1. monoclinic Sc4FeBi (C2/c, No. 15): DFT-r2SCAN field gradient Vzz (Fe) -2.52 ×10²¹ V/m², field gradient's asymmetry (Fe) 0.58, field gradient Vzz (Bi) 26.4 ×10²¹ V/m², field gradient's asymmetry (Bi) 0.28, quadrupole coupling size (Bi) 269 MHz, highest NQR line (Bi) 44.5 MHz
2. Ni(NO3)2 (R-3): r2SCAN+U magnetisation 0.24 T
3. triclinic NaEu(SeO4)2 (P-1, No. 2): r2SCAN shifted to the HSE06 gap onset of direct absorption at 1 per μm 2.96 eV, computed onset above band gap 0.03 eV, onset of direct absorption at 10 per μm 3.01 eV, direct absorption at 589 nm 0.00 per μm, efficiency of an ideal solar cell 0.5 μm thick by direct absorption 5.0 %
4. hexagonal Al2(HPO3)3 (P6_3/m, No. 176): r2SCAN shifted to the HSE06 gap refractive index at 589 nm (across c) 1.58, refractive index at 589 nm (along c) 1.60